Compound	Space group	Method	Largest Pockels coefficient [pm/V]	Largest n3r [pm/V]	Largest n3r over the permittivity along the field [pm/V]
GaSrSbO	P63mc, hexagonal	r2SCAN	1.79	33.9	2.56